Computed values

crystal & case & method & remark & result \\
\hline
SiCl overlayer on Ru(0001) & surface cell area 1.02 nm² & rev-vdW-DF2 & - & adlayer formation energy per adsorbate at 10.8 nm⁻², from SiH$_4$(g), HCl(g) and H$_2$(g) -2.20 eV \\
N-covered CoAl(110) surface with Al/Co termination (atomic N adlayer) & surface cell area 0.91 nm² & optB88-vdW//rev-vdW-DF2 & not checked against measurements; the surface itself rearranges; lies above a mixture of thinner and denser layers in rev-vdW-DF2 & average formation energy per adsorbate at a coverage of 8.8 nm⁻², relative to gas-phase N$_2$ -0.33 eV \\
overlayer of SiH$_3$ species on the ScSi(010) slab terminated by both Sc and Si atoms (bulk axes c < a < b) & surface cell area 1.16 nm² & RPBE//rev-vdW-DF2 & not checked against measurements; at best metastable in rev-vdW-DF2 & E$_f$ per adsorbate at 8.6 nm⁻² (average, referenced to SiH$_4$(g) and H$_2$(g)) 0.30 eV \\
atomic Si on the Si-terminated NbSi$_2$(10$\bar{1}$2) surface & surface cell area 1.53 nm² & RPBE//rev-vdW-DF2 & not checked against measurements & E$_f$ per adsorbate at 0.7 nm⁻² (average, referenced to SiH$_4$(g) and H$_2$(g)) -0.14 eV; E$_f$ per adsorbate at 7.8 nm⁻² (average, referenced to SiH$_4$(g) and H$_2$(g)) -0.08 eV; E$_f$ per adsorbate at 9.8 nm⁻² (average, referenced to SiH$_4$(g) and H$_2$(g)) -0.02 eV; E$_f$ per adsorbate at 11.7 nm⁻² (average, referenced to SiH$_4$(g) and H$_2$(g)) 0.03 eV; E$_f$ per adsorbate at 13.7 nm⁻² (average, referenced to SiH$_4$(g) and H$_2$(g)) 0.06 eV \\
layer of adsorbed C5H5 on a Rh(111) slab & surface cell area 1.57 nm² & RPBE//rev-vdW-DF2 & not checked against measurements; a forced packing, past saturation & E$_f$ per adsorbate at 3.8 nm⁻² (average, referenced to CH$_4$(g) and H$_2$(g)) 6.94 eV \\
layer of N adatoms on the Si-terminated HfSi(210) surface (b < c < a setting) & surface cell area 1.07 nm² & r2SCAN+rVV10//rev-vdW-DF2 & not checked against measurements; the surface itself rearranges; lies above a mixture of thinner and denser layers in rev-vdW-DF2 & average formation energy per adsorbate at a coverage of 9.4 nm⁻², relative to gas-phase N$_2$ -1.27 eV \\
SiCl overlayer on Mo(111) & surface cell area 1.2 nm² & r2SCAN+rVV10//rev-vdW-DF2 & at best metastable in rev-vdW-DF2 & adlayer formation energy per adsorbate at 9.2 nm⁻², from SiH$_4$(g), HCl(g) and H$_2$(g) -2.65 eV; adlayer formation energy per adsorbate at 11.6 nm⁻², from SiH$_4$(g), HCl(g) and H$_2$(g) -2.17 eV \\
adsorbed I atoms on the Si-terminated RhSi(011) facet, MnP prototype, axis order b < a < c & surface cell area 1.58 nm² & r2SCAN+rVV10//rev-vdW-DF2 & not checked against measurements & average formation energy per adsorbate at a coverage of 10.1 nm⁻², relative to gas-phase I2 -1.08 eV \\
SiH overlayer on Ir(111) & surface cell area 1.03 nm² & rev-vdW-DF2 & - & E$_f$ per adsorbate at 1.0 nm⁻² (average, referenced to SiH$_4$(g) and H$_2$(g)) -2.11 eV; E$_f$ per adsorbate at 3.9 nm⁻² (average, referenced to SiH$_4$(g) and H$_2$(g)) -2.03 eV; E$_f$ per adsorbate at 5.8 nm⁻² (average, referenced to SiH$_4$(g) and H$_2$(g)) -1.94 eV; E$_f$ per adsorbate at 7.8 nm⁻² (average, referenced to SiH$_4$(g) and H$_2$(g)) -1.86 eV; E$_f$ per adsorbate at 9.7 nm⁻² (average, referenced to SiH$_4$(g) and H$_2$(g)) -1.66 eV; E$_f$ per adsorbate at 10.7 nm⁻² (average, referenced to SiH$_4$(g) and H$_2$(g)) -1.53 eV \\
layer of atomically adsorbed fluorine on the Si termination of ZrSi$_2$(021) (axis convention c < a < b) & surface cell area 0.92 nm² & rev-vdW-DF2 & not checked against measurements; lies above a mixture of thinner and denser layers in rev-vdW-DF2 & average formation energy per adsorbate at a coverage of 4.4 nm⁻², relative to gas-phase F$_2$ -4.08 eV \\
atomic hydrogen on the Si-terminated (011) face of PtSi (axes b < a < c) & surface cell area 1.58 nm² & RPBE//rev-vdW-DF2 & not checked against measurements & average formation energy per adsorbate at a coverage of 0.6 nm⁻², relative to gas-phase H$_2$ -0.59 eV; average formation energy per adsorbate at a coverage of 2.5 nm⁻², relative to gas-phase H$_2$ -0.60 eV; average formation energy per adsorbate at a coverage of 5.1 nm⁻², relative to gas-phase H$_2$ -0.59 eV; average formation energy per adsorbate at a coverage of 7.6 nm⁻², relative to gas-phase H$_2$ -0.33 eV; average formation energy per adsorbate at a coverage of 10.1 nm⁻², relative to gas-phase H$_2$ -0.20 eV; average formation energy per adsorbate at a coverage of 12.7 nm⁻², relative to gas-phase H$_2$ -0.06 eV \\
CH(ads) layer on Mo$_2$N(001) (β phase, Mo/N-term.) & surface cell area 1.08 nm² & optB88-vdW//rev-vdW-DF2 & not checked against measurements & E$_f$ per adsorbate at 0.9 nm⁻² (average, referenced to CH$_4$(g) and H$_2$(g)) 0.38 eV; E$_f$ per adsorbate at 3.7 nm⁻² (average, referenced to CH$_4$(g) and H$_2$(g)) 0.60 eV; E$_f$ per adsorbate at 5.6 nm⁻² (average, referenced to CH$_4$(g) and H$_2$(g)) 0.72 eV \\
CH overlayer on Ni(111) & surface cell area 0.85 nm² & r2SCAN+rVV10//rev-vdW-DF2 & not checked against measurements & E$_f$ per adsorbate at 1.2 nm⁻² (average, referenced to CH$_4$(g) and H$_2$(g)) 1.22 eV; E$_f$ per adsorbate at 7.1 nm⁻² (average, referenced to CH$_4$(g) and H$_2$(g)) 1.21 eV; E$_f$ per adsorbate at 9.4 nm⁻² (average, referenced to CH$_4$(g) and H$_2$(g)) 1.25 eV; E$_f$ per adsorbate at 10.6 nm⁻² (average, referenced to CH$_4$(g) and H$_2$(g)) 1.36 eV; E$_f$ per adsorbate at 11.8 nm⁻² (average, referenced to CH$_4$(g) and H$_2$(g)) 1.44 eV; E$_f$ per adsorbate at 14.2 nm⁻² (average, referenced to CH$_4$(g) and H$_2$(g)) 1.59 eV \\
Co* on Co/Si-terminated CoSi(100) & surface cell area 1.17 nm² & optB88-vdW//rev-vdW-DF2 & not checked against measurements; the surface itself rearranges; lies above a mixture of thinner and denser layers in rev-vdW-DF2 & adlayer formation energy per adsorbate at 5.1/nm², with bulk Co as the reference state 0.72 eV; adlayer formation energy per adsorbate at 7.7/nm², with bulk Co as the reference state 0.65 eV; adlayer formation energy per adsorbate at 10.2/nm², with bulk Co as the reference state 0.58 eV \\
atomic oxygen on the Si-terminated (011) face of IrSi (axes b < a < c) & surface cell area 1.57 nm² & rev-vdW-DF2 & not checked against measurements; the surface itself rearranges; lies above a mixture of thinner and denser layers in rev-vdW-DF2 & average formation energy per adsorbate at a coverage of 5.1 nm⁻², relative to gas-phase O$_2$ -2.45 eV \\
layer of C adatoms on tetragonal MoSi$_2$(110) with Mo/Si termination & surface cell area 1.25 nm² & r2SCAN+rVV10//rev-vdW-DF2 & not checked against measurements & E$_f$ per adsorbate at 0.8 nm⁻² (average, referenced to CH$_4$(g) and H$_2$(g)) 1.46 eV; E$_f$ per adsorbate at 2.4 nm⁻² (average, referenced to CH$_4$(g) and H$_2$(g)) 1.57 eV; E$_f$ per adsorbate at 4.0 nm⁻² (average, referenced to CH$_4$(g) and H$_2$(g)) 1.89 eV \\
an adlayer of atomic O on Al-terminated Al3Ta(110) & 1.4 nm² cell & rev-vdW-DF2 & not checked against measurements; the surface itself rearranges; lies above a mixture of thinner and denser layers in rev-vdW-DF2 & average formation energy per adsorbate at a coverage of 12.9 nm⁻², relative to gas-phase O$_2$ -4.08 eV \\
(110) facet of CsCl-type RuSi, Ru/Si-terminated, with adsorbed CH$_3$O & surface cell area 0.97 nm² & r2SCAN+rVV10//rev-vdW-DF2 & not checked against measurements & adlayer formation energy per adsorbate at 1.0 nm⁻², from CH$_4$(g), H$_2$O(g) and H$_2$(g) 0.73 eV; adlayer formation energy per adsorbate at 2.1 nm⁻², from CH$_4$(g), H$_2$O(g) and H$_2$(g) 0.62 eV; adlayer formation energy per adsorbate at 4.1 nm⁻², from CH$_4$(g), H$_2$O(g) and H$_2$(g) 0.65 eV; adlayer formation energy per adsorbate at 5.1 nm⁻², from CH$_4$(g), H$_2$O(g) and H$_2$(g) 0.66 eV; adlayer formation energy per adsorbate at 6.2 nm⁻², from CH$_4$(g), H$_2$O(g) and H$_2$(g) 0.66 eV; adlayer formation energy per adsorbate at 8.2 nm⁻², from CH$_4$(g), H$_2$O(g) and H$_2$(g) 0.73 eV \\
an adlayer of BH on W(110) & 1.14 nm² cell & RPBE//rev-vdW-DF2 & - & E$_f$ per adsorbate at 20.2 nm⁻² (average, referenced to BH$_3$(g) and H$_2$(g)) -1.34 eV; E$_f$ per adsorbate at 23.7 nm⁻² (average, referenced to BH$_3$(g) and H$_2$(g)) -1.11 eV \\
Cl overlayer of adatoms on Al-terminated RuAl(100) & surface cell area 1.07 nm² & optB88-vdW//rev-vdW-DF2 & not checked against measurements; a forced packing, past saturation & average formation energy per adsorbate at a coverage of 14.9 nm⁻², relative to gas-phase Cl$_2$ -1.21 eV \\
an adlayer of atomic O on Al/Ni-terminated NiAl(110) & 0.94 nm² cell & RPBE//rev-vdW-DF2 & not checked against measurements; the surface itself rearranges & average formation energy per adsorbate at a coverage of 10.7 nm⁻², relative to gas-phase O$_2$ -2.95 eV; average formation energy per adsorbate at a coverage of 12.8 nm⁻², relative to gas-phase O$_2$ -2.87 eV; average formation energy per adsorbate at a coverage of 13.8 nm⁻², relative to gas-phase O$_2$ -2.78 eV \\
NH$_2$ overlayer on Cu(111) & surface cell area 0.9 nm² & RPBE//rev-vdW-DF2 & lies above a mixture of thinner and denser layers in rev-vdW-DF2 & E$_f$ per adsorbate at 10.0 nm⁻² (average, referenced to NH$_3$(g) and H$_2$(g)) 0.82 eV \\
Ti overlayer of adatoms on Al-terminated Al$_3$Ti(110) & surface cell area 1.4 nm² & RPBE//rev-vdW-DF2 & not checked against measurements; lies above a mixture of thinner and denser layers in rev-vdW-DF2; the program warned about an electronic state & adlayer formation energy per adsorbate at 2.9/nm², with bulk Ti as the reference state 0.39 eV; adlayer formation energy per adsorbate at 4.3/nm², with bulk Ti as the reference state 0.41 eV; adlayer formation energy per adsorbate at 12.9/nm², with bulk Ti as the reference state 0.24 eV; adlayer formation energy per adsorbate at 15.7/nm², with bulk Ti as the reference state 0.24 eV \\
an adlayer of atomic I on Ni/Si-terminated NiSi(010) (axes b < a < c) & 1.16 nm² cell & RPBE//rev-vdW-DF2 & not checked against measurements & average formation energy per adsorbate at a coverage of 6.1 nm⁻², relative to gas-phase I2 -0.96 eV; average formation energy per adsorbate at a coverage of 6.9 nm⁻², relative to gas-phase I2 -0.79 eV; average formation energy per adsorbate at a coverage of 7.8 nm⁻², relative to gas-phase I2 -0.69 eV \\
layer of adsorbed CN on silicon-terminated Mo$_3$Si (110) & surface cell area 1.35 nm² & RPBE//rev-vdW-DF2 & not checked against measurements; the surface itself rearranges; at best metastable in rev-vdW-DF2; may be far too high, as forms that rebuild the surface were set aside & adlayer formation energy per adsorbate at 13.3 nm⁻², from CH$_4$(g), NH$_3$(g) and H$_2$(g) 3.55 eV \\
SiF adlayer on Si-terminated C54-TiSi$_2$(111) & surface cell area 1.36 nm² & r2SCAN+rVV10//rev-vdW-DF2 & not checked against measurements; the surface itself rearranges; lies above a mixture of thinner and denser layers in rev-vdW-DF2 & adlayer formation energy per adsorbate at 2.9 nm⁻², from HF(g), SiH$_4$(g) and H$_2$(g) -1.40 eV; adlayer formation energy per adsorbate at 10.3 nm⁻², from HF(g), SiH$_4$(g) and H$_2$(g) -1.37 eV \\
CN/θ-CuAl$_2$(001), Al-terminated surface & surface cell area 1.46 nm² & optB88-vdW//rev-vdW-DF2 & not checked against measurements; the surface itself rearranges; at best metastable in rev-vdW-DF2; lies above a mixture of thinner and denser layers in rev-vdW-DF2; may be far too high, as forms that rebuild the surface were set aside & adlayer formation energy per adsorbate at 11.6 nm⁻², from CH$_4$(g), NH$_3$(g) and H$_2$(g) 2.42 eV \\
CH$_3$O adsorbed on Al/Rh-terminated RhAl(110) & surface cell area 1.01 nm² & RPBE//rev-vdW-DF2 & not checked against measurements; the surface itself rearranges & adlayer formation energy per adsorbate at 7.9 nm⁻², from CH$_4$(g), H$_2$O(g) and H$_2$(g) 1.23 eV; adlayer formation energy per adsorbate at 8.9 nm⁻², from CH$_4$(g), H$_2$O(g) and H$_2$(g) 1.28 eV; adlayer formation energy per adsorbate at 9.9 nm⁻², from CH$_4$(g), H$_2$O(g) and H$_2$(g) 1.49 eV \\
adsorbed layer of O atoms on Si-terminated tetragonal WSi$_2$(112) & surface cell area 1.24 nm² & r2SCAN+rVV10//rev-vdW-DF2 & not checked against measurements; the surface itself rearranges; lies above a mixture of thinner and denser layers in rev-vdW-DF2 & average formation energy per adsorbate at a coverage of 7.2 nm⁻², relative to gas-phase O$_2$ -3.64 eV; average formation energy per adsorbate at a coverage of 9.6 nm⁻², relative to gas-phase O$_2$ -3.82 eV \\
an adlayer of atomic N on Si-terminated TaSi2(10-12) & 1.53 nm² cell & rev-vdW-DF2 & not checked against measurements; the surface itself rearranges; may be far too high, as forms that rebuild the surface were set aside & average formation energy per adsorbate at a coverage of 16.4 nm⁻², relative to gas-phase N$_2$ -0.75 eV \\
an adlayer of SiF on Si-terminated NiSi2(111) & 1.15 nm² cell & r2SCAN+rVV10//rev-vdW-DF2 & not checked against measurements & adlayer formation energy per adsorbate at 0.9 nm⁻², from HF(g), SiH$_4$(g) and H$_2$(g) -1.00 eV; adlayer formation energy per adsorbate at 5.2 nm⁻², from HF(g), SiH$_4$(g) and H$_2$(g) -1.60 eV; adlayer formation energy per adsorbate at 7.8 nm⁻², from HF(g), SiH$_4$(g) and H$_2$(g) -1.39 eV; adlayer formation energy per adsorbate at 10.4 nm⁻², from HF(g), SiH$_4$(g) and H$_2$(g) -1.29 eV; adlayer formation energy per adsorbate at 12.2 nm⁻², from HF(g), SiH$_4$(g) and H$_2$(g) -1.11 eV \\
an adlayer of CH on Al/Sc-terminated Al3Sc(111) & 1.16 nm² cell & optB88-vdW//rev-vdW-DF2 & not checked against measurements; lies above a mixture of thinner and denser layers in rev-vdW-DF2 & E$_f$ per adsorbate at 5.2 nm⁻² (average, referenced to CH$_4$(g) and H$_2$(g)) 1.11 eV \\